Computed values

Tetrakis(dimethylamido)hafnium adsorbed on a full inhibitor layer of aniline (bound by aniline + OH* → C6H6N* + H2O; 4.6 per nm²) on hydroxylated (-111) surface of monoclinic HfO2 with terminal and bridging OH coverages of 2.3 and 2.3 nm⁻², respectively (simulation cell cross-section 1.31 nm²) was studied in r²SCAN+rVV10 (remark: not checked against measurements), where its E_ads of the molecule (negative = bound) equals -0.64 eV. Dicarbonyl(cyclopentadienyl)(ethyl)ruthenium adsorbed on a full inhibitor layer of acetic acid (bound by AcOH → C2H3O2* + ½ H2; 5.6 per nm²), less one molecule per cell, on clean TiN(100) (simulation cell cross-section 1.78 nm²) was studied in rev-vdW-DF2//r²SCAN+rVV10 (remark: not checked against measurements), where its E_ads of the molecule (negative = bound) equals -1.04 eV. Within HSE06-D3(BJ)//r²SCAN+rVV10, H2O adsorbed on a full inhibitor layer of butylphosphonic acid (bound by BuPO3H2 → PC4H10O3* + H*; 2.8 per nm²) on w-CoO(0001) with a bridging OH density of 5.7 × 10¹⁴ cm⁻² (Co native oxide model) (simulation cell cross-section 1.40 nm²) (remark: r2SCAN+rVV10 missed its lab check on layers' densities and losses; includes a rearrangement of the surface) is found to have an E_ads of the molecule (negative = bound) of -0.36 eV. Within rev-vdW-DF2//r²SCAN+rVV10, bis(ethylcyclopentadienyl)ruthenium adsorbed on a full inhibitor layer of bis(dimethylamino)dimethylsilane (bound by SiMe2(NMe2)2 → SiC6H17N2* + ½ H2; 0.7 per nm²) on clean (0001) facet of Co (simulation cell cross-section 1.47 nm²) (remark: not checked against measurements) is found to have an E_ads of the molecule (negative = bound) of -0.91 eV. (cyclopentadienyl)tris(dimethylamido)hafnium adsorbed on a full inhibitor layer of ethanethiol (bound by EtSH → C2H5S* + ½ H2; 6.1 per nm²) on clean (110) facet of W (simulation cell cross-section 1.48 nm²) was studied in rev-vdW-DF2//r²SCAN+rVV10 (remark: not checked against measurements), where its E_ads of the molecule (negative = bound) equals -0.47 eV. Bis(acetylacetonato)dioxomolybdenum adsorbed on clean (111) facet of Cu (simulation cell cross-section 1.48 nm²) was studied in r²SCAN+rVV10, where its E_ads of the molecule (negative = bound) equals -2.19 eV. Within ωB97M-V//r²SCAN+rVV10, (tert-butyl)phosphine adsorbed on Ge(100)-(2×1):H with one H per dimer atom (simulation cell cross-section 1.28 nm²) (remark: not checked against measurements) is found to have an E_ads of the molecule (negative = bound) of -0.45 eV. Bis(ethylcyclopentadienyl)ruthenium adsorbed on a full inhibitor layer of butyl(dimethylamino)dimethylsilane (bound by SiMe2(nBu)(NMe2) → SiC8H20N* + ½ H2; 1.9 per nm²) on clean (0001) facet of Ru (simulation cell cross-section 1.57 nm²) was studied in optB88-vdW//r²SCAN+rVV10 (remark: not checked against measurements), where its E_ads of the molecule (negative = bound) equals -1.11 eV. HfCl4 adsorbed on a full inhibitor layer of butanethiol (bound by BuSH → C4H9S* + H*; 3.6 per nm²) on clean CoSi2(111) terminated by a Si-Co-Si trilayer (simulation cell cross-section 1.10 nm²) was studied in rev-vdW-DF2//r²SCAN+rVV10 (remark: not checked against measurements), where its E_ads of the molecule (negative = bound) equals -0.37 eV. H2 adsorbed on methylated amorphous SiO2 (a model of SiOCH), with 2.8 Si-CH3 and 1.4 OH per nm², carrying the product of O-H* + CoCp(CO)2 → O-Co(CO)2* + CpH (1.45 nm² cell) was studied in rev-vdW-DF2//r²SCAN+rVV10 (remark: not checked against measurements; a structure isn't fully relaxed; one patch of a glass that a learned potential made; the slab may have a lower form), where its E_ads of the molecule (negative = bound) equals -0.12 eV. Within optB88-vdW//r²SCAN+rVV10, (1-ethyl-1,4-cyclohexadiene)(ethylbenzene)ruthenium adsorbed on amorphous Si3N4 with 4.3 F and 4.3 NH per nm² (1.16 nm² cell) (remark: not checked against measurements; crowded by its periodic images; one patch of a glass that a learned potential made; the slab has a lower form) is found to have an E_ads of the molecule (negative = bound) of -1.22 eV. H2 adsorbed on amorphous Ta2O5 with 4.7 OH per nm², carrying the product of Ru(PhEt)(Et-chd) → RuC8H12* + C8H10* (and then C8H10 leaves to the gas) (simulation cell cross-section 1.27 nm²) was studied in HSE06-D3(BJ)//r²SCAN+rVV10 (remark: not checked against measurements; includes a rearrangement of the surface; one patch of a glass that a learned potential made; the precursor's own reaction is doubtful; the slab has a lower form), where its E_ads of the molecule (negative = bound) equals -0.34 eV. Within optB88-vdW//r²SCAN+rVV10, bis(ethylbenzene)molybdenum adsorbed on a-Al2O3 with 7.2 F/nm² (simulation cell cross-section 2.22 nm²) (remark: not checked against measurements; a structure isn't fully relaxed; one patch of a glass that a learned potential made; the slab has a lower form) is found to have an E_ads of the molecule (negative = bound) of -1.43 eV. Within optB88-vdW//r²SCAN+rVV10, tetrakis(dimethylamido)hafnium adsorbed on a full inhibitor layer of acetylacetone (enol) (bound by Hacac + OH* → C5H7O2* + H2O; 3.0 per nm²), less one molecule per cell, on hydroxylated m-ZrO2(-111) with 4.5 bridging OH/nm² (simulation cell cross-section 1.33 nm²) (remark: not checked against measurements; the reference layer relaxed to a lower form) is found to have an E_ads of the molecule (negative = bound) of -1.28 eV. Within rev-vdW-DF2//r²SCAN+rVV10, Mo(CO)6 adsorbed on a full inhibitor layer of 3-hexyne (bound by hexyne → C6H9* + ½ H2; 3.3 per nm²) on clean (110) facet of Mo (simulation cell cross-section 1.54 nm²) (remark: not checked against measurements) is found to have an E_ads of the molecule (negative = bound) of -0.39 eV. Ge2H6 adsorbed on H–Si(110) (every top-layer Si singly H-terminated) (simulation cell cross-section 1.25 nm²) was studied in rev-vdW-DF2//r²SCAN+rVV10 (remark: not checked against measurements), where its E_ads of the molecule (negative = bound) equals -0.25 eV.